First-principles data

Q: What does r2SCAN molecular dynamics give for one impact of a neutral 25 eV Xe atom on (100)-oriented Si slab with a 2×1 reconstruction and every dimer atom singly terminated by Br (incident along the normal, on a line that passes 0.93 Å from Br 2.1 Å above the top and 0.70 Å from Si at the top, slab at 0 K, depths below the host's highest atom, negative above it) (remark: one trajectory, not a mean)?
A: The ΔPE at 65 fs is 3.95 eV, the ΔPE at 85.4 fs is 4.39 eV, the ΔPE at 139.3 fs is 12.06 eV, the ΔPE at 223.3 fs is 15.55 eV, the ΔPE at 301.3 fs is 14.76 eV and the ΔPE at 367.3 fs is 13.58 eV.

Q: What does r2SCAN molecular dynamics give for one impact of a neutral 50 eV Ar atom on pristine tungsten (110) surface (incident at 75° from the normal, on a line that passes 1.83 Å from W at the top and 1.43 Å from W at the top, slab at 0 K, depths below the host's highest atom, negative above it) (remark: one trajectory, not a mean)?
A: The ΔPE at 153.4 fs is 0.44 eV and the ΔPE at 199.2 fs is 0.30 eV.

Q: What does r2SCAN molecular dynamics give for the recoil ejection of AlF from the surface of fluorinated α-Al2O3(0001), with 15.3 bridging F per nm², then modified (O replaced by 2 F: 2.2 per nm²) (kick along the outward normal to the group AlF as a whole, which has 4 Al-F bonds to the surface and whose Al lies 1.34 Å below the highest atom, 1.37 nm² cell at 0 K, one trajectory after a recoil of 13.36 eV)?
A: The ΔPE at 77.43 fs is 8.79 eV, the ΔPE at 97.37 fs is 8.81 eV and the ΔPE at 118.1 fs is 9.08 eV.

Task: estimate the r2SCAN molecular dynamics result for the recoil ejection of SiCl2 from the surface of reconstructed amorphous SiO$_2$ with free OH, plus 4.1 HCl per nm² (kick along the outward normal to the group SiCl2 as a whole, which has 2 Si-O bonds to the surface and whose Si lies 1.29 Å below the highest atom, 1.45 nm² cell at 0 K, one trajectory after a recoil of 32.21 eV) (remark: a learned potential made the glass).
Answer: ΔPE at 56.72 fs 15.09 eV, ΔPE at 67.22 fs 16.43 eV, ΔPE at 76.22 fs 17.58 eV and ΔPE at 86.72 fs 17.58 eV

Q: What does r2SCAN molecular dynamics give for the recoil ejection of HfCl4 from the surface of clean amorphous HfO$_2$ after replacing O with 2 Cl at 5.0 nm⁻² (kick along the outward normal to the group HfCl4 as a whole with ligands that it shared with its neighbours, which has 1 Hf-O, 1 Hf-Cl and 1 Cl-Hf bonds to the surface and whose Hf lies 1.94 Å below the highest atom, 1.19 nm² cell at 0 K, one trajectory after a recoil of 2.581 eV) (remark: may be off, as the trajectory didn't conserve energy well; a learned potential made the glass)?
A: The ΔPE at 44.04 fs is 0.67 eV, the ΔPE at 104.04 fs is 1.08 eV, the ΔPE at 170.04 fs is 1.56 eV, the ΔPE at 254.04 fs is 1.49 eV, the ΔPE at 353.03 fs is 1.82 eV and the ΔPE at 458.03 fs is 1.61 eV.

Q: What does r2SCAN molecular dynamics give for the recoil ejection of ZrF from the surface of m-ZrO$_2$($\bar{1}$11) fluorinated to 18.0 F atoms/nm² (kick along the outward normal to the group ZrF as a whole with ligands that it shared with its neighbours, which has 3 Zr-O, 3 Zr-F and 1 F-Zr bonds to the surface and whose Zr lies 2.30 Å below the highest atom, 1.33 nm² cell at 0 K, one trajectory after a recoil of 17.5 eV) (remark: may be off, as the trajectory didn't conserve energy well)?
A: The ΔPE at 9.58 fs is 1.80 eV, the ΔPE at 20.17 fs is 3.56 eV, the ΔPE at 31.73 fs is 4.15 eV, the ΔPE at 43.32 fs is 5.09 eV, the ΔPE at 56.1 fs is 6.97 eV and the ΔPE at 73.77 fs is 8.25 eV.

Q: What does r2SCAN molecular dynamics give for the recoil ejection of AlBr2 from the surface of pristine Al(111) after an uptake of 4.8 Br atoms nm⁻² (kick along the outward normal to the group AlBr2 as a whole, which has 1 Al-Al and 1 Al-Br bonds to the surface and whose Al lies 0.98 Å below the highest atom, 0.83 nm² cell at 0 K, one trajectory after a recoil of 4.764 eV)?
A: The ΔPE at 23.44 fs is 0.32 eV, the ΔPE at 50.71 fs is 0.80 eV, the ΔPE at 77.98 fs is 1.33 eV, the ΔPE at 105.25 fs is 1.82 eV, the ΔPE at 144.21 fs is 2.33 eV and the ΔPE at 194.86 fs is 2.84 eV.

Task: estimate the r2SCAN molecular dynamics result for the recoil ejection of ZnBr from the surface of initially bare amorphous InGaZnO4, then modified (O replaced by 2 Br: 0.9 per nm²) (kick along the outward normal to the group ZnBr as a whole with ligands that it shared with its neighbours, which has 2 Zn-O, 1 Zn-Br and 1 Br-Zn bonds to the surface and whose Zn lies 1.53 Å below the highest atom, 1.16 nm² cell at 0 K, one trajectory after a recoil of 12.58 eV) (remark: a learned potential made the glass).
Answer: ΔPE at 14.11 fs 0.75 eV, ΔPE at 25.51 fs 1.58 eV, ΔPE at 39.84 fs 2.60 eV, ΔPE at 55.27 fs 3.49 eV, ΔPE at 71.54 fs 4.25 eV and ΔPE at 88.47 fs 4.69 eV

Task: estimate the r2SCAN molecular dynamics result for one impact of a neutral 25 eV He atom on restructured amorphous Si$_3$N$_4$ with fluorine and NH (incident along the normal, aimed at a point 0.1 Å from the highest Si atom, on a line that passes 0.69 Å from F 0.6 Å above the top and 0.10 Å from Si 0.8 Å below the top, slab at 0 K, depths below the host's highest atom, negative above it) (remark: one trajectory, not a mean; a learned potential made the glass).
Answer: ΔPE at 11 fs 2.80 eV, ΔPE at 13.3 fs 4.43 eV, ΔPE at 23.9 fs 8.29 eV, ΔPE at 36.4 fs 7.34 eV, ΔPE at 44.9 fs 8.39 eV and ΔPE at 56.1 fs 9.68 eV

Q: What does r2SCAN molecular dynamics give for the recoil ejection of Pd from the surface of bare Pd(100) (kick along the outward normal to the Pd atom, which has 8 Pd-Pd bonds to the surface and is outermost, 1.21 nm² cell at 0 K, one trajectory after a recoil of 5.426 eV)?
A: The ΔPE at 172.54 fs is 4.65 eV and the ΔPE at 220.54 fs is 4.78 eV.

Q: What does r2SCAN molecular dynamics give for one impact of a neutral 5 eV F atom on bare Mo(110) (incident along the normal, on a line that passes 0.87 Å from Mo at the top and 0.84 Å from Mo 2.1 Å below the top, slab at 0 K, depths below the host's highest atom, negative above it) (remark: one trajectory, not a mean)?
A: The ΔPE at 1 fs is -2.47 eV, the ΔPE at 8 fs is -3.86 eV, the ΔPE at 14.5 fs is -4.34 eV, the ΔPE at 21 fs is 1.71 eV, the ΔPE at 23.7 fs is -0.04 eV and the ΔPE at 32.1 fs is -4.44 eV.

Q: What does r2SCAN molecular dynamics give for the recoil ejection of Ge from the surface of H-terminated Ge(111) (one H per surface Ge atom) (kick along the outward normal to the Ge atom, which has 4 Ge-Ge bonds to the surface and lies 2.34 Å below the highest atom, 1.25 nm² cell at 0 K, one trajectory after a recoil of 11.12 eV)?
A: The ΔPE at 80.44 fs is 6.45 eV, the ΔPE at 98.04 fs is 7.54 eV, the ΔPE at 117.84 fs is 8.33 eV, the ΔPE at 144.24 fs is 9.09 eV and the ΔPE at 177.24 fs is 9.65 eV.

Task: estimate the r2SCAN molecular dynamics result for one impact of a neutral 5 eV Cl atom on bare TiN(100) (incident along the normal, aimed at a point 0.1 Å from the highest Ti atom, on a line that passes 0.10 Å from Ti 0.2 Å below the top and 0.10 Å from N 2.2 Å below the top, slab at 0 K, depths below the host's highest atom, negative above it) (remark: the total energy wasn't well conserved; one trajectory, not a mean).
Answer: ΔPE at 76.1 fs -0.72 eV, ΔPE at 97.8 fs 0.18 eV, ΔPE at 170.7 fs 1.82 eV, ΔPE at 223.6 fs -0.73 eV, ΔPE at 292.1 fs -0.72 eV and ΔPE at 367.6 fs -1.49 eV

Q: What does r2SCAN molecular dynamics give for the recoil ejection of N from the surface of GaN(0001), with H on three in four of the top Ga atoms (kick along the outward normal to the N atom, which has 4 N-Ga bonds to the surface and lies 2.31 Å below the highest atom, 1.05 nm² cell at 0 K, one trajectory after a recoil of 11.93 eV)?
A: The ΔPE at 4.29 fs is 1.35 eV, the ΔPE at 8.95 fs is 3.11 eV, the ΔPE at 13.29 fs is 4.60 eV, the ΔPE at 20.12 fs is 6.77 eV, the ΔPE at 27.63 fs is 8.75 eV and the ΔPE at 37.94 fs is 8.96 eV.

Task: estimate the r2SCAN molecular dynamics result for one impact of a neutral 25 eV Cl atom on pristine ruthenium (0001) surface (incident along the normal, on a line that passes 0.77 Å from Ru at the top and 1.30 Å from Ru 2.0 Å below the top, slab at 0 K, depths below the host's highest atom, negative above it) (remark: one trajectory, not a mean).
Answer: ΔPE at 32.3 fs 5.45 eV, ΔPE at 40.8 fs 5.00 eV, ΔPE at 48.3 fs 3.61 eV, ΔPE at 55.7 fs 3.57 eV, ΔPE at 63.2 fs 5.36 eV and ΔPE at 70.9 fs 7.25 eV

Q: What does r2SCAN molecular dynamics give for the recoil ejection of Ge from the surface of fluorinated rutile GeO2(110), with 5.6 terminal F and 5.6 bridging F per nm² (kick along the outward normal to the Ge atom, which has 4 Ge-O and 2 Ge-F bonds to the surface and lies 1.96 Å below the highest atom, 1.07 nm² cell at 0 K, one trajectory after a recoil of 17.16 eV)?
A: The ΔPE at 94.39 fs is 11.04 eV, the ΔPE at 111.81 fs is 11.28 eV and the ΔPE at 129.59 fs is 11.22 eV.

Task: estimate the r2SCAN molecular dynamics result for the recoil ejection of Mg from the surface of MgO(100), initially bare, with O swapped for 2 F at 11.4 nm⁻² (kick along the outward normal to the Mg atom, which has 5 Mg-F bonds to the surface and lies 0.45 Å below the highest atom, 1.41 nm² cell at 0 K, one trajectory after a recoil of 15.9 eV).
Answer: ΔPE at 4.84 fs 0.69 eV, ΔPE at 9.85 fs 2.25 eV, ΔPE at 14.33 fs 4.27 eV, ΔPE at 20.39 fs 6.89 eV, ΔPE at 27.55 fs 8.90 eV and ΔPE at 34.56 fs 9.97 eV

Q: What does r2SCAN molecular dynamics give for the recoil ejection of SiH from the surface of Si0.5Ge0.5(100)-(2×1), with one H on each dimer atom, then modified (added O: 3.3 per nm²) (kick along the outward normal to the group SiH as a whole, which has 1 Si-Ge and 2 Si-O bonds to the surface and whose Si lies 1.36 Å below the highest atom, 1.22 nm² cell at 0 K, one trajectory after a recoil of 15.58 eV)?
A: The ΔPE at 5.35 fs is 2.07 eV, the ΔPE at 11.46 fs is 5.53 eV, the ΔPE at 17.97 fs is 7.64 eV, the ΔPE at 26.84 fs is 8.66 eV, the ΔPE at 37.93 fs is 10.11 eV and the ΔPE at 49.78 fs is 10.66 eV.